DFT results

| formula | case | method | remark | avg. bond length (stretching bonds) [Å] | Cartesian spring constant between the bonded atoms along the internuclear axis [eV/Å²] | fraction of the band's vibrational character from the assigned motion [%] |
|---|---|---|---|---|---|---|
| low-cristobalite SiO$_{2}$(101) (single-silanol coverage: 4.9 nm⁻²) | band of the Si-O stretch of OH bonded to Si (the lower in wavenumber of 2 such; 2 modes per cell) at the reacting site after the step O-Ru(C5H5)(CO)2* + H2O → O-Ru(OH)(CO)2* + CpH (earlier: RuCpEt(CO)2 binds at O-H and loses Et as C2H6), supercell cross-section 1.6 nm² | r2SCAN+rVV10 | the product may have lower forms | 1.626 | 27.0 | 77 |